intermetallic Sc₈CoCu₂ [No. 12] by DFT (r2SCAN) → net magnetic moment 0.07 μB/atom
barium tungsten oxide (Ba₃W₂O₉) [No. 167] by hybrid DFT (HSE06) → net magnetic moment 0.00 μB/atom